Calculations on RbTlInNbTe4 (space group I222, #23) (on the lattice of CsTlInNbTe4) with GGA-PBEsol (remark: doubtful) yield a mean electronic relative permittivity of 9.492 and a long-wavelength refractive index (mean over directions) of 3.081. With LAK, we obtain for ZrInZn2 (space group P4/mmm) a density of states within about 0.2 eV of the Fermi level of 0.335 states/eV per atom. With r2SCAN+D3(BJ)-ATM, we obtain for barium calcium sulfide (BaCaS2) (space group P6_3/mmc, #194) (remark: without LO-TO splitting) a top optical phonon of 316 cm⁻¹. Calculations on BiPO4 (space group Cmcm, #63) (at 8 GPa) with PBE0 yield a computed smallest direct gap of 6.413 eV.